A (11-20)-oriented surface of KZnSb [P6_3/mmc] (9.0 Å film) was studied in GAM, where its electron affinity equals 2.8 eV.
Within DFT-r2SCAN, the (110) surface of BaZn [Pm-3m] (11.3 Å film) is found to have a density of states within about 0.2 eV of the Fermi level of 0.878 states/eV per atom.
A (110)-oriented surface of LaY2In3 [P4/mmm] (8.0 Å film) was studied in DFT-r2SCAN (remark: doubtful: the cells may differ in a second way, such as a distortion that only some of them made, so their differences needn't come from the stated change), where its surface energy equals 0.9 J/m².
Within HSE06+D3(BJ), a neutral vacant Se site (VSe) (3-fold site) in Te3Se4 [C2/m] (35-atom cell, Te-rich) (remark: doubtful: it includes the strain energy of another functional's geometry) is found to have a formation energy of 1.0 eV.
A (110)-oriented film of MnAl4 (about 9 Å thick ({210} on the underlying cubic axes), with Tl for the outermost Al) was studied in DFT-r2SCAN, where its density of states within about 0.2 eV of the Fermi level equals 0.419 states/eV per atom, its spin polarisation near the Fermi level equals -22.39 % and its largest spin moment on one atom equals 2.785 μB.
TiNb5W2Co4 [I4/mmm] was studied in PBEsol+SOC (remark: doubtful: the result may owe much to the strain of another method's geometry), where its net magnetic moment equals 0.3 μB per atom.
Within DFT-r2SCAN, Cl substituting for O (site 3 of 4) in Gd2Mo3O12 [P-421m] (1 in 24) is found to have a net spin moment of the cell of 29 μB and a largest spin moment on one atom of 6.757 μB.
Within HSE12s, a free-standing 2D crystal of Ga2Se5 [C2/m] (2 layers) is found to have an ionization potential of 5.9 eV.
Ba3PbO5 [P-43m] was studied in DFT-PBEsol, where its volume equals 21 Å³ per atom.
A (110)-oriented surface of Ag3Cu7 [P4mm] (5.8 Å film) was studied in MEAM (force field), where its surface energy equals 1.1 J/m².
Within DFT-r2SCAN, Zr4RuPd [P4/mmm] is found to have a density of states within about 0.4 eV of the Fermi level of 0.760 states/eV per atom.
Pb substituting for Zr in Y3Zr3TaN8 [R-3m] (1 in 12) was studied in HISS, where its density of states within about 0.4 eV of the Fermi level equals 0.145 states/eV per atom.